revPBE gives Cu₃Ni (Pm-3m) (remark: doubtful: it includes the strain energy of another functional's geometry) an alloy formation energy referenced to the Fm-3m phases of nickel and copper of 19.19 meV per atom.
WC gives L12 CuNi₃ (remark: doubtful: it includes the strain energy of another functional's geometry) an alloy formation energy referenced to the Fm-3m phases of nickel and copper of 47.63 meV per atom.
WC predicts that L10 CuNi (P4/mmm) (remark: doubtful: it includes the strain energy of another functional's geometry) has an alloy formation energy referenced to the Fm-3m phases of nickel and copper of 48.25 meV per atom.